Simulation summary

diamond cubic Si [Fd-3m], Al on Si's site next to interstitial Cr, charge 0, spin 5/2, about C3v symmetry, nucleus: Si with 4 Si at 2.35 to 2.36 Å, 4.56 Å from the atom with the most spin, mean of 3 alike by DD-PBE0 on HSE06 geometries (remark: the isotropic part lacks core polarization) => A_iso(²⁹Si) -3.51 MHz, A_dip(²⁹Si) (A∥ = A_iso + 2A_dip) -0.19 MHz